DFT results

## ordered Hf0.5Ti0.5O2 (No. 59), at 15 GPa
PBE results
average electron effective mass: 0.93 mₑ

## Ca3ZnO4 (Pm-3m)
r2SCAN results
average electron effective mass: 0.23 mₑ

## ordered ScTa0.5Nb0.5O4 (No. 82), -2% biaxial strain in the (001) plane
r2SCAN results
average electron effective mass: 2.72 mₑ

## Mg4H7F (No. 38)
PBEsol results
average electron effective mass: 0.45 mₑ

## WO3 (tungsten oxide) (No. 63)
PBE results
average electron effective mass: 0.37 mₑ
lab value: WO3 (P21/c): electron mass 0.9 m_e (298 K, approximate value)

## cubic double perovskite Rb2AgSbBr6
PBEsol results
average electron effective mass: 0.26 mₑ

## monoclinic ZrO2
PBE results
average electron effective mass: 1.67 mₑ

## Ag2BiGaO4 (silver bismuth gallium oxide) (No. 164)
r2SCAN results
average electron effective mass: 0.39 mₑ

## ordered In0.375Ga0.25Al0.375N (No. 6)
SCAN results
average electron effective mass: 0.19 mₑ

## NaTlZn2F6 (sodium thallium zinc fluoride) (No. 25), at 7.5 GPa
PBE results
average electron effective mass: 0.58 mₑ

## Li2GeTeO6 (R3)
PBE results
average electron effective mass: 0.55 mₑ

## KLaZr2O6 (potassium lanthanum zirconium oxide) (No. 121), +0.8% biaxial strain in the (001) plane
revTPSS results
average electron effective mass: 1.78 mₑ

## Na2NbAsO6 (No. 155)
PBEsol results
average electron effective mass: 0.61 mₑ

## PbCd5S2Se4 (No. 8)
r²SCAN+rVV10 results
average electron effective mass: 0.23 mₑ

## CsBiF4 (R-3m)
r2SCAN results
remark: doubtful
average electron effective mass: 1.26 mₑ

## Li4BaN2 (I41/amd)
PBEsol results
average electron effective mass: 0.29 mₑ

## SnCSi2O8 (No. 44)
PBEsol results
average electron effective mass: 0.35 mₑ

## trigonal Se (No. 154), -1% uniaxial strain along [0001]
optB88-vdW results
average electron effective mass: 0.14 mₑ

## InLi7O4 (indium lithium oxide) (No. 12)
PBEsol results
average electron effective mass: 0.69 mₑ

## ordered ZnS0.5Se0.5 (No. 115), +1.5% biaxial strain in the (001) plane
GLLB-SC results
average electron effective mass: 0.15 mₑ

## proustite (Ag3AsS3)
PBE results
remark: doubtful
average electron effective mass: 0.49 mₑ

## Pb3Zr2O7 (lead zirconium oxide) (No. 139), at 3 GPa
r2SCAN results
average electron effective mass: 0.43 mₑ

## TiSiO4 (Cmmm)
PBE results
average electron effective mass: 0.83 mₑ

## ordered PbS0.75Se0.25 (No. 13)
RPBE results
remark: doubtful
average electron effective mass: 0.15 mₑ